Relaxed structures from a DFT study of cleavage through a sheet of Cu on Mo sites in the (001) plane of MoSi2 (I4/mmm); C11b structure, 2.44 Cu per nm² or 1 per 4 primitive cells of the plane, neutral cell, cut between atomic planes 1.33 Å apart, with Si outermost on both sides

They can include metastable forms, forms that only their symmetry keeps from distorting, and reference structures, such as a clean host or a free molecule. Many lattices were held, and may come from another functional. Learned potentials proposed many of the starting structures, and made any amorphous part.

A slab (1 Cu, 11 Mo and 24 Si atoms), relaxed in r2SCAN with the first 12 atoms held:
36
Lattice="6.4041 0 0 0 6.4041 0 0 0 22.9" pbc="T T F"
Si 1.602 1.6 10.159
Si 4.804 1.6 10.159
Si 1.602 4.802 10.159
Si 4.804 4.802 10.159
Mo 0.001 3.201 11.446
Mo 3.203 3.201 11.446
Mo 0.001 6.403 11.446
Mo 3.203 6.403 11.446
Si 1.602 1.6 12.734
Si 4.804 1.6 12.734
Si 1.602 4.802 12.734
Si 4.804 4.802 12.734
Si 3.205 0.001 6.359
Si 6.403 0.001 6.359
Si 3.205 3.199 6.359
Si 6.403 3.199 6.359
Mo 1.602 1.6 7.574
Mo 4.804 1.6 7.578
Mo 1.602 4.802 7.571
Mo 4.804 4.802 7.574
Si 0.002 3.202 8.846
Si 3.202 3.202 8.846
Si 0.002 6.402 8.846
Si 3.202 6.402 8.846
Si 0.053 3.252 14.052
Si 3.151 3.252 14.052
Si 0.053 6.351 14.052
Si 3.151 6.351 14.052
Cu 4.804 1.6 15.074
Mo 1.602 1.6 15.323
Mo 4.804 4.802 15.323
Mo 1.602 4.802 15.379
Si 3.302 0.097 16.594
Si 6.307 0.097 16.594
Si 3.302 3.102 16.594
Si 6.307 3.102 16.594

A periodic cell of the crystal with a sheet of the guest (1 Cu, 11 Mo and 24 Si atoms), relaxed in r2SCAN with its height free:
36
Lattice="6.4041 0 0 0 6.4041 0 -1.601 -1.601 11.7242" pbc="T T T"
Si -0.024 0.016 0.656
Si 3.178 0.017 0.676
Si -0.025 3.217 0.708
Si 3.178 3.217 0.656
Mo 1.576 1.616 1.957
Mo 4.778 1.616 1.962
Mo 1.577 4.819 1.953
Mo 4.778 4.818 1.957
Si -0.022 0.013 3.25
Si 3.175 0.013 3.254
Si -0.022 3.221 3.253
Si 3.175 3.221 3.25
Si 1.579 1.614 4.579
Si 4.776 1.614 4.576
Si 1.579 4.821 4.575
Si 4.776 4.821 4.579
Mo -0.024 0.016 5.872
Mo 3.178 0.016 5.876
Mo -0.024 3.218 5.867
Mo 3.178 3.218 5.872
Si 4.779 1.617 7.121
Si 1.577 1.616 7.173
Si 1.576 4.82 7.153
Si 4.779 4.818 7.173
Si -0.025 0.016 8.489
Si 3.175 0.013 8.49
Si -0.02 3.221 8.486
Si 3.174 3.221 8.487
Mo 1.577 1.616 9.776
Cu 4.777 1.631 9.783
Mo 1.576 4.819 9.776
Mo 4.779 4.817 9.776
Si -0.024 0.015 11.064
Si 3.175 0.013 11.065
Si -0.019 3.222 11.065
Si 3.173 3.222 11.066
